{"compound": "BaTiO3 (perovskite, 8 f.u. cell, 4 Y in place of Ba, 4 Al in place of Ti)", "system": "one quasi-random structure, cell and atomic positions fully optimized", "method": "HSE06 on r²SCAN+rVV10 geometries", "remark": "not checked against measurements", "E_form from 0.5 perovskite-type BaTiO3 and 0.5 perovskite-type YAlO3 [meV per formula unit]": 457.9}